formula  space group  system  functional  remark  result
orthorhombic HfO2  Pca21  complex formed by a Si dopant on a Hf site and a Ti dopant on a Hf site, charge -3, spin 3/2, about C1 symmetry, nucleus: Si with 3 O at 1.67 to 1.70 Å, part of the defect, 3.24 Å from the atom with the most spin  r2SCAN on HSE06 geometries  a state with opposed spins is lower; the ground state is unsure; the electron may be partly the host's own; the isotropic part lacks core polarization  isotropic ²⁹Si hyperfine coupling a -539 MHz; axial ²⁹Si hyperfine coupling b (A∥ = a + 2b) -19.8 MHz
amorphous InGaZnO4 with 6.9 OH per nm²  -  reaction O-MoF5* + H2O → O-MoF4(OH)* + HF (co-reactant's ligand exchange; following O-H* + MoF6 → O-MoF5* + HF; the grafted Mo is bonded to one O and one OH of the surface), 1.16 nm² cell  transition-state theory on RPBE//r2SCAN+rVV10  r2SCAN+rVV10 missed its lab check on barriers; a higher saddle may lie on the way; one patch of a glass that a learned potential made; the products lie above the transition state; the saddle may be that of another motion  log10 of the rate of crossing the barrier in s⁻¹ (from the gas at 1 Torr, per free site, 200 °C) 5.0; log10 of the rate of crossing the barrier in s⁻¹ (from the gas at 1 Torr, per free site, 300 °C) 4.6; log10 of the rate of crossing the barrier in s⁻¹ (from the gas at 1 Torr, per free site, 400 °C) 4.3